Simulation summary

| Compound | Symmetry | Theory | Remark | Mixing energy relative to VCo3 and MoCo3 in the Pm-3m structure [meV per atom] |
|---|---|---|---|---|
| V2MoCo9 | P-3m1 | PBEsol+SOC | doubtful: it includes the strain energy of another functional's geometry | -1.259 |